DFT results

formula  space group  case  method  result
TiMoTc2  #225  (211) surface  r²SCAN  electron work function 4.0 eV
CaThNb2O8  #5  (10-1) surface  r²SCAN  surface energy per unit area 1.3 J m-2